{"formula": "otherwise clean GaAs(111)B-2×2", "case": "reaction C(CH3)3* → H* + CH2C(CH3)2(g) (β-hydride elimination; the group's β H atom goes to the As atom that bore the alkyl) at two atoms of one trimer (As-C(CH3)3 and bare As), 1.66 nm² supercell", "xc": "r²SCAN+rVV10", "remark": "other bonds change too; the initial surface has a lower form", "zero-point correction to the reaction energy (to the separated products) [eV]": -0.17}
{"formula": "amorphous HfSiO4", "case": "reaction Si-O + CH3OH → Si-OCH3 + H-O of one molecule with one Si-O bond, at one 1.62 Å bond picked for a low transition state, with the attacked Si bonded to 4 O, and the leaving O to 1 Si and 2 Hf at angles of 93° and 171° to the bond", "xc": "r²SCAN+rVV10", "remark": "a learned potential made the glass; other bonds change too; the attacked bond doesn't fully break", "zero-point correction to the reaction energy (from the free gas and the empty glass) [eV]": 0.08}
{"formula": "adsorbate-free TiN(111) ending in a top layer of Ti", "case": "etch step O3(g) → 3 O (each on 3 Ti) (O3 breaking its O-O bond), 0.93 nm² supercell", "xc": "r²SCAN+rVV10", "remark": "its electronic state is in doubt; r2SCAN+rVV10's magnetism here may be an artefact", "zero-point correction to the reaction energy (from the separated reactants to the product) [eV]": 0.06}
{"formula": "hydroxylated bixbyite Y₂O₃ (111) bearing 3.1 bridging OH/nm²", "case": "reaction O-H* + O-Y(MeCp)2* → (O)2Y(MeCp)* + MeCpH (later ligand exchange; following O-H* + Y(MeCp)3 → O-Y(MeCp)2* + MeCpH; the grafted Y is bonded to one O and one OH of the surface), cell area 1.94 nm²", "xc": "r²SCAN+rVV10", "remark": "the initial surface has a lower form", "zero-point correction to the reaction energy (to the separated products) [eV]": -0.02}
{"formula": "(110) ZnF₂ surface", "case": "ligand transfer F* + AlCl(CH3)2 → Cl* + AlF(CH3)2, which hands Cl to a top Zn atom (originally bonded to 5 F; already with 1 Cl in place of as many F), 1.65 nm² supercell", "xc": "r²SCAN+rVV10", "remark": "other bonds change too; the product has a lower form", "zero-point correction to the reaction energy (from the separated reactants to the separated products) [eV]": 0.01}
{"formula": "a-SiBCN containing 8 at.% H (Si₂₈B₂₄N₅₄C₈H₁₀ cell)", "case": "reaction Si-N + HBr → Si-Br + H-N of one molecule with one Si-N bond, site: one bond selected for low TS energy, length: 1.76 Å, attacked Si neighbours: 4 N, leaving N neighbours: 1 H + 2 Si, angles to the bond at N: 123°, 123°", "xc": "r²SCAN+rVV10", "remark": "the glass is a bond-switching model; this glass's gap and easiest reactions may be those of defects; the molecule splits at another bond first; the attacked bond doesn't fully break", "zero-point correction to the reaction energy (from the free gas and the empty glass) [eV]": 0.17}
{"formula": "InGaZnO₄ with an amorphous structure", "case": "reaction In-O + HBr → In-Br + H-O of one molecule with one In-O bond, site: one bond selected for low TS energy, length: 2.09 Å, attacked In neighbours: 5 O, leaving O neighbours: 1 Zn + 2 In, angles to the bond at O: 93°, 132°", "xc": "r²SCAN+rVV10", "remark": "a learned potential made the glass; other bonds change too; the molecule falls apart with no barrier; includes a lasting rearrangement of the glass", "zero-point correction to the reaction energy (from the free gas and the empty glass) [eV]": 0.18}
{"formula": "clean TiO₂-terminated (001) surface of tetragonal SrTiO₃", "case": "etch step *TiBr + HBr(g) → *TiBr-Br + H (on 1 O) (HBr splitting its H-Br bond; once the site has reacted with 1 HBr), 1.21 nm² supercell", "xc": "r²SCAN+rVV10", "remark": "other bonds change too", "zero-point correction to the reaction energy (from the separated reactants to the product) [eV]": 0.16}
{"formula": "otherwise clean Si(111)-(2×2) with adatoms", "case": "reaction I* + H* → HI(g) (recombinative desorption) at an adatom and the nearest rest atom (Si-I and Si-H), 1.54 nm² supercell", "xc": "r²SCAN+rVV10", "zero-point correction to the reaction energy (to the separated products) [eV]": -0.11}